First-principles data

Q: What does rev-vdW-DF2 give for MoBr4 adsorbed on Mo(110) precovered with 3.6 C2H5 per nm² (1.12 nm² cell) (remark: an adsorbed state may be short-lived)?
A: The net Bader charge on the adsorbate is -1.43 e, the work function change on adsorption is 1.15 eV and the highest harmonic wavenumber of the adsorbate is 234 cm-1.

Task: estimate the DFT (PBEsol) result for a single Zn adatom on Si(100)-(2×1), with one OH and one H on each dimer, and every OH on the same side of the row (remark: the same calculation in r2SCAN+rVV10 missed its lab check on metal adatoms; the adatom is only metastable, as it can react with the surface).
Answer: adsorption energy from the free atom (negative if bound) -0.406 eV

Task: estimate the ωB97M-V//ωB97X-D3(BJ) result for the gas-phase protolysis Hf(N(CH<sub>3</sub>)<sub>2</sub>)4 + CH<sub>3</sub>OH → Hf(N(CH<sub>3</sub>)<sub>2</sub>)3(CH<sub>3</sub>O) + HN(CH<sub>3</sub>)<sub>2</sub> (remark: this method missed its lab check on transition metals' reaction enthalpies).
Answer: reaction enthalpy at 298 K -71.7 kJ/mol, Gibbs energy of reaction at 100 °C and 1 bar -77.1 kJ/mol, Gibbs energy of reaction at 200 °C and 1 bar -78.3 kJ/mol, Gibbs energy of reaction at 300 °C and 1 bar -79.3 kJ/mol and Gibbs energy of reaction at 400 °C and 1 bar -80.3 kJ/mol

Q: What does DFT (PBEsol) give for ruthenium monosilicide [Pm-3m, cubic] (constant hydrostatic P = 8 GPa, tension ∥ [111], other σ<sub>ij</sub> relaxed, σ and ε referenced to the state under P alone)?
A: The true tensile stress (at 1% tensile strain) is 2.46 GPa, the true tensile stress (at 2.5% tensile strain) is 6.21 GPa, the true tensile stress (at 5% tensile strain) is 11.7 GPa and the true tensile stress (at 7.5% tensile strain) is 16.2 GPa.

Task: estimate the DFT (PBEsol) result for Si diffusion along the coincidence interface between Mo (110) and the Ti-terminated (111) face of TiN (14:13 coincidence cell, rotation angle 0.8°, TiN strained by 0.2% and -2.7%) (remark: the same calculation in r2SCAN missed its lab check; an idealized interface; may depend on the cell's width).
Answer: activation energy in the easiest direction minus the bulk's -0.21 eV and activation energy in the easiest direction minus the bulk's, plus the segregation energy -0.61 eV

Task: estimate the ωB97M-V//ωB97X-D3(BJ) result for an intermediate of the gas-phase ligand exchange Ir(cod)Cp + AlCl3 → Ir(cod)Cl + AlCpCl2 (singlet, with both the old and the new bonds; cod: 1,5-cyclooctadiene) (remark: not checked against measurements).
Answer: enthalpy at 298 K relative to the separated reactants -22.9 kJ/mol

Task: estimate the DFT (PBEsol) result for the Ag impurity on the (111) surface of metallic rhodium [Fm-3m, cubic] (Ag dopant occupying a surface Rh lattice site at the step foot, one dopant per 8.0 Å step length, non-reconstructed (332) vicinal slab, 12.3 Å terraces, close-packed B-step with a triangular microfacet).
Answer: height above the unrelaxed step edge -2.05 Å, offset from the unrelaxed step edge towards the lower terrace 0.87 Å and shortest Ag-Rh distance 2.66 Å

Task: estimate the r2SCAN ΔSCF on r2SCAN+rVV10 geometries result for a C atom (in C8H20N2Si; bonded to 3 C and N; C-C 1.52 to 1.53 Å, C-N 1.52 Å) of reacted SiH2(NHtBu)2 (split into C8H20N2Si (on O and Ru) and 2 × H (on Ru)) on Ru(0001), with a quarter layer of O in hcp hollows (2×2) (coverage 0.57 per nm²) (remark: not checked against measurements; other products may be lower).
Answer: core-level C 1s binding-energy shift (relative to C bonded to N and 3 C in gaseous SiH2(NHtBu)2, after adding the adsorbate-free surface's work function) -0.29 eV, initial-state part of the C 1s shift (relative to C bonded to N and 3 C in gaseous SiH2(NHtBu)2, after adding the adsorbate-free surface's work function) 1.66 eV and final-state (screening) part of the C 1s shift (relative to C bonded to N and 3 C in gaseous SiH2(NHtBu)2, after adding the adsorbate-free surface's work function) -1.95 eV

Task: estimate the TASK result for near-interface V_O, amorphous Al<sub>2</sub>O<sub>3</sub> on 1L WSe<sub>2</sub> (layer: amorphous Al<sub>2</sub>O<sub>3</sub>, distance from interface 2: 5.5 Å, bonded atoms: 3 Al) (remark: one site in one model; includes a wider rearrangement of the stack; an unsure charge correction; a lower structure may be missing; the same calculation in HSE06 missed its lab check).
Answer: effective correlation energy U (charge +1) -0.26 eV

Q: What does r2SCAN meta-GGA give for brittle cleavage parallel to the (001) crystallographic plane of silicon dioxide [P4<sub>2</sub>/mnm, tetragonal] (rutile-type, interlayer spacing 1.33 Å at the cleavage plane, Si and O in the top layer of each surface) (remark: not checked against measurements)?
A: The rigid work of separation (both faces together, unrelaxed) is 9.62 J/m², the peak traction (in rigid separation) is 78.4 GPa, the opening at the peak traction is 0.45 Å and the rigid work of separation per broken bond is 2.63 eV.

Q: What does r2SCAN on HSE06 geometries give for vanadium (V, which isn't a vacancy) on Si's site in Si2N2O [Cmc21] (charge 0, spin 1/2, about C1 symmetry, nucleus: N with 2 Si at 1.71 to 1.72 Å and 1 V at 1.84 Å, 1.84 Å from the atom with the most spin)?
A: The net spin on the atom (in its Voronoi cell) is -0.002 electrons.

Task: estimate the rev-vdW-DF2 result for the band of the bend of OH bonded to two La (mixed with the bend of OH bonded to three La; the 3rd highest in wavenumber of 3 such; one mode per cell) at the reacting site before the step O-H* + MoO2Cl2 → O-MoO2Cl* + HCl on hydroxyl-covered (0001) facet of hexagonal-phase La<sub>2</sub>O<sub>3</sub> (10.0 OH/nm²) (lateral cell size 1.2 nm²) (remark: not checked against measurements; one of several forms of this termination).
Answer: infrared intensity (per cell, field normal to the surface) 6.3 km/mol

Task: estimate the LAK on r2SCAN geometries result for an In atom (bonded to 5 O at 2.06 to 2.24 Å) in amorphous mixed oxide of indium, gallium and zinc in the atomic proportions 1:1:4 (quenched structure 5, no defects) (remark: such values missed their lab check, which had only other elements; a learned potential made the glass).
Answer: quadrupole coupling C_Q of ¹¹⁵In -194 MHz

Q: What does r2SCAN on PBEsol geometries give for amorphous Ru72Mo18N10 (melt-quenched) (remark: a learned potential made the glass)?
A: The rough share of the projected density of states at the Fermi level (on Ru) is 83 %, the rough share of the projected density of states at the Fermi level (on Mo) is 15 % and the rough share of the projected density of states at the Fermi level (on N) is 1 %.

Task: estimate the HSE06-D3(BJ)//r2SCAN+rVV10 result for the ligand transfer F* + AlH(CH3)2 → H* + AlF(CH3)2, which hands H to a top Al atom (originally bonded to 4 F and 2 O) on amorphous AlOF (1.39 nm² cell) (remark: r2SCAN+rVV10 missed its lab check on barriers; a higher saddle may lie on the way; a lower path may exist; a more strongly bound state lies off this path; one site of one small amorphous model; the barrier may be largely the molecule's release from another site; the ligand ends on another atom; the saddle may be that of another motion; the starting site has a lower form).
Answer: overall barrier (largest rise from any state to a later one, desorption included) 2.06 eV

Q: What does DD-r2SCAN give for aluminum replacing germanium (AlGe) in alpha-quartz germanium oxide (net spin moment: 2 μB for charge +1, 1 μB for charge 0, metastable defect configuration for charge +1) (remark: such values missed their lab check)?
A: The relaxation energy (charge +1, from the geometry of charge 0) is 1.38 eV and the relaxation energy (charge 0, from the geometry of charge +1) is 1.57 eV.

Q: What does HSE06 hybrid DFT give for a tin–copper defect pair (Sn<sub>Hf</sub>–Cu<sub>i</sub>) in monoclinic hafnium dioxide (charge 0, spin 1/2, about C1 symmetry, nucleus: O with 1 Sn at 2.15 Å and 3 Hf at 2.15 to 2.23 Å, 2.15 Å from the atom with the most spin) (remark: this charge is never the stable one)?
A: The net p spin on the atom (in its PAW sphere) is 0.038 electrons.

Q: What does r2SCAN meta-GGA give for a Zn atom (bonded to 5 O; 3.85 Å from the defect) at an O vacancy holding two H (charge +2; as one H on metal and a hydroxyl; the missing O was bonded to 4 In; nearest metals In at 1.9 Å, In at 2.0 Å, In at 2.4 Å, In at 2.6 Å and In at 3.3 Å) in amorphous oxide of In and Zn in the atomic ratio 2:1 (remark: such values missed their lab check; a learned potential made the glass; includes a lasting rearrangement of the glass)?
A: The quadrupole coupling C_Q of ⁶⁷Zn is -15.3 MHz and the field-gradient asymmetry η is 0.80.

Task: estimate the r2SCAN+rVV10 result for the reaction N-H* + B(NMe2)3 → N-B(NMe2)2* + HNMe2 (first ligand exchange) on β-Si<sub>3</sub>N<sub>4</sub>(0001) (NH<sub>2</sub>: 6.0/nm², NH: 6.0/nm²) (periodic cell with a 1.50 nm² cross section).
Answer: zero-point correction to the activation barrier (from the adsorbed state) -0.10 eV, zero-point correction to the transition-state energy (relative to the separated reactants) -0.09 eV, zero-point correction to the adsorption energy before reaction 0.01 eV and zero-point correction to the reaction energy (from the separated reactants to the separated products) -0.02 eV

Q: What does HSE06 on r2SCAN geometries give for an O atom (bonded to 4 In; 3.33 Å from the defect) at interstitial H (charge +1; as a hydroxyl; nearest metals In at 2.7 Å, In at 2.7 Å, In at 2.9 Å, Zn at 3.1 Å and In at 3.1 Å) in amorphous mixed oxide of indium, gallium and zinc in the atomic proportions 10:1:1 (remark: such values missed their lab check; a learned potential made the glass)?
A: The quadrupole coupling C_Q of ¹⁷O is -1.66 MHz.

Q: What does PBE0-D3(BJ)/SMD//B3LYP-D4 with 12 explicit outer waters give for the aqueous equilibrium [Sr(C6H5O7)(H2O)5]⁻ ⇌ [Sr(C6H5O7)(OH)(H2O)4]²⁻ + H⁺ (ligand, in any protonation state: citrate) (remark: the same calculation in ωB97M-V/SMD missed its lab check; the method's mean absolute error on like measurements is 2.2 log units)?
A: The pKa at 25 °C is 14.9.

Task: estimate the r2SCAN+rVV10 with PBEsol's Born charges and ε∞ result for perovskite BaZrO3 with 1 Zn for Zr and 2 Ta for Zr in 8 formula units (lowest arrangement found, stress-free, space group P4/mmm, pseudocubic axes a ≤ b ≤ c, single domain at 0 K and fixed strain) (remark: this method missed its lab check; its symmetry isn't settled).
Answer: mean static permittivity 53.3, static permittivity along a 48.9, static permittivity along b 55.6 and static permittivity along c 55.6

Task: estimate the r2SCAN on HSE06 geometries result for a sulfur–vacancy defect pair (SO–VO) in beta-gallia [C2/m, monoclinic] (charge +1, spin 1/2, on the O site with 3 Ga at a mean 1.91 Å and the O site with 3 Ga at a mean 1.91 Å, about C1 symmetry, nucleus: Ga with 3 O at 1.85 to 1.89 Å, with the most spin) (remark: this charge is never the stable one; the isotropic part lacks core polarization; in a test radical the isotropic part was over 25% off the all-electron value).
Answer: isotropic ⁶⁹Ga hyperfine coupling a 2155 MHz and axial ⁶⁹Ga hyperfine coupling b (A∥ = a + 2b) 62.4 MHz

Task: estimate the TASK on r2SCAN geometries result for Ge (Fd-3m) with Ti on 3.12% of the Ge sites (1.4×10²¹ cm⁻³) (periodic array of neutral dopants, at the undoped r2SCAN lattice, no spin-orbit coupling, conduction band edge taken at L) (remark: not checked against measurements).
Answer: mean energy of the Ti d level in the conduction band (above the valence band edge) 1.35 eV, bottom of the Ti d level in the conduction band (above the valence band edge) 0.87 eV, top of the Ti d level in the conduction band (above the valence band edge) 1.93 eV, filling of the Ti d level in the conduction band 0.0 % and share on Ti of the Ti d level in the conduction band 64 %